Calculated properties

DFT (PBEsol) predicts that Cd2SeS in P-4m2 (+1.5% (001) biaxial strain) (remark: without LO-TO splitting) has a highest phonon wavenumber at q = 0 (without LO–TO splitting) of 250 cm-1.
DFT (PBE) gives zinc blende CdTe in F-43m a stiffness matrix element C44 of 19.20 GPa. In experiments on it, the C44 is 20.44 GPa (zincblende, 300 K).
PBE+D3(BJ) gives NbWS4 in P-6m2 (+2% (0001) biaxial strain) an a of 3.288 Å, a length of lattice vector c of 11.94 Å, a calculated density of 6.017 g/cm^3, an average nearest-neighbor distance of 2.449 Å, a min. Nb–1NN distance of 2.462 Å and a longest Nb–neighbour distance in the first coordination sphere of 2.462 Å.
PBE+D3(BJ) predicts that VSn2S4Se2 in P3m1 has a DOS within ~0.2 eV of EF of 0.300 states/eV per atom, a near-EF spin polarization of 80.12 % and a largest local spin magnetic moment μ_spin of 1.112 μB.
DFT (PBEsol) predicts that KO in P-62m has a static εr of 7.
DFT (PBE) gives Ti in P6/mmm a DOS within ~0.2 eV of EF of 0.977 states/eV per atom and an energy relative to bcc of -116.7 meV per atom.
r²SCAN+D3(BJ) gives Bi2Sb4SeTe8 in Cm an enthalpy of formation of -0.2 eV per atom.
GFN1-xTB (tight binding) gives InGaAlP3 in P3m1 a stiffness matrix element C44 of 28.70 GPa, a ν_VRH of 0.299, a theoretical Vickers hardness (Hv, empirical model) of 4.991 GPa, a polycrystalline longitudinal sound velocity of 5.622 km/s, a transverse wave speed cT in a polycrystalline solid of 3.011 km/s and a Debye temperature from elastic wave velocities of 351.5 K.